Calculated properties

[MACE-MPA-0 (machine-learned potential)] LaMnPS in No. 129 (remark: doubtful: it relaxed to a cell whose proportions differ from the given one's by over 8%): c44 = 55.08 GPa
[PBE] YSc2N3 in No. 139: c44 = 142.4 GPa, Poisson's ratio from the Hill-averaged bulk and shear moduli = 0.195, polycrystalline longitudinal elastic wave velocity vl = 8.633 km/s, polycrystalline transverse sound velocity = 5.316 km/s, Debye temperature (elastic) = 748.5 K
[rev-vdW-DF2] B2NP in No. 187 (remark: doubtful): c44 = 9.10 GPa, Poisson's ratio from the Hill-averaged bulk and shear moduli = 0.292
[PET-MAD-S 1.6 (machine-learned potential)] HfMo5N6 in P-6m2: c44 = 136.5 GPa